First-principles data

Crystal  Symmetry  Case  Functional  Result
SnPtS₂Se₂  C2/m, no. 12  -  HSE06+D3  lattice constant a 24.02 Å; lattice constant b 3.670 Å; lattice constant c 6.335 Å; density 6.602 g/cm³; mean distance to the nearest neighbour 2.449 Å; β of the conventional cell 105.1 °
Hf₃Zr₂S₈Te₂  -  Ti_Zr center (next to 6 S) in a sheet, 1 out of 4  r²SCAN  lattice constant a 3.698 Å; lattice constant b 16.11 Å; height between the outermost atoms 4.019 Å; mean distance from the doped site to its 6 nearest neighbours 2.471 Å; change in area per atom -1.538 %
CuGaSiO4  I212121  Sb substituting for Si, 1 in 4  r²SCAN  lattice constant a 6.858 Å; lattice constant b 6.882 Å; lattice constant c 6.906 Å; change in volume per atom 3.163 %
TiTaGe  I4/mmm, no. 139  -  r²SCAN  lattice constant a 3.795 Å; lattice constant c 14.21 Å; density 9.784 g/cm³; mean distance to the nearest neighbour 2.636 Å; mean distance from Ti to its 5 nearest neighbours 2.697 Å
chalcopyrite CuAlSe2  I-42d  Te substituting for Al, 1 in 8  r²SCAN  lattice constant a 5.620 Å; lattice constant c 11.23 Å; mean distance from the doped site to its 4 nearest neighbours 2.835 Å; change in volume per atom 2.560 %
MgYZn₄  P6/mmm, no. 191  Sn_Mg center, 1 out of 6  r²SCAN  lattice constant a 4.308 Å; lattice constant c 6.832 Å; mean distance from the doped site to its 14 nearest neighbours 3.012 Å; change in volume per atom 0.523 %
epsilon-MoO₃  -  Zn_Mo center, doped with 12.5% zinc  r2SCAN+rVV10  lattice constant a 3.957 Å; lattice constant b 3.670 Å; lattice constant c 6.973 Å; mean distance from the doped site to its 4 nearest neighbours 1.988 Å; change in volume per atom -0.737 %
CsAlSe₂  Ama2, no. 40  Pb_Al center, 1 out of 8  r²SCAN  lattice constant a 6.261 Å; lattice constant b 13.35 Å; lattice constant c 7.572 Å; mean distance from the doped site to its 4 nearest neighbours 2.781 Å; change in volume per atom 1.809 %
In₂Ga₅P₂As₅  Imm2, no. 44  -  r²SCAN  lattice constant a 4.042 Å; lattice constant b 4.049 Å; lattice constant c 40.28 Å
Sr3Ag9In2  C2/m  Ca substituting for Sr (18-fold site), 1 in 6  r²SCAN  lattice constant a 14.86 Å; lattice constant b 9.688 Å; lattice constant c 4.776 Å; mean distance from the doped site to its 18 nearest neighbours 3.642 Å; change in volume per atom -0.735 %
CaLa₂SnN  P2/m, no. 10  P_N center, 1 out of 6  r²SCAN  lattice constant a 5.001 Å; lattice constant b 5.182 Å; lattice constant c 5.179 Å; mean distance from the doped site to its 6 nearest neighbours 2.739 Å; change in volume per atom 4.519 %
Pd₉ZnBi₂  P4/mmm, no. 123  Cd_Pd center (site 4 of 4), doped with 5.56% cadmium  r²SCAN  lattice constant a 4.053 Å; lattice constant c 12.09 Å; mean distance from the doped site to its 12 nearest neighbours 2.891 Å; change in volume per atom 1.493 %
Sr₂Pd₅P₂  P4/mmm, no. 123  -  r²SCAN  lattice constant a 4.270 Å; lattice constant c 8.858 Å
Nb₄IrPd₃Si₄  Pm, no. 6  Mo_Nb center (site 3 of 4), 1 out of 8  r²SCAN  lattice constant a 6.427 Å; lattice constant b 3.767 Å; lattice constant c 7.387 Å; mean distance from the doped site to its 13 nearest neighbours 2.876 Å; change in volume per atom -0.591 %
InGa₆P₂As₅  Imm2, no. 44  Ge_Ga center (site 5 of 6), 1 out of 12  r²SCAN  lattice constant a 4.034 Å; lattice constant b 4.029 Å; lattice constant c 39.54 Å; mean distance from the doped site to its 4 nearest neighbours 2.447 Å; change in volume per atom 0.794 %
Nb₃AsSe₃  P6₃/m, no. 176  Sn_As center, 1 out of 4  r²SCAN  lattice constant a 10.03 Å; lattice constant c 3.559 Å; mean distance from the doped site to its 6 nearest neighbours 2.776 Å; change in volume per atom 1.855 %